First-principles data

With r2SCAN+rVV10, we obtain for Mo substituting for Si at the coincidence interface of tetragonal MoSi2(110) with two sheets of graphene (most stable site, one antisite atom per 0.71 nm², matched at 4:13 surface cells, rotated by 13.9°, graphene strained by 2.1% and 1.8%) (remark: an idealized interface, with no sites tried inside the graphene) a shortest Mo-C distance from the antisite atom of 2.46 Å, a shortest Mo-Si distance from the antisite atom of 2.69 Å, a shortest Mo-Mo distance from the antisite atom of 2.81 Å, a Bader charge of the Mo antisite atom of 0.63 e, a Hirshfeld magnetic moment of the Mo antisite atom of 0.00 μB and a Voronoi volume of the Mo antisite atom of 15.2 Å³.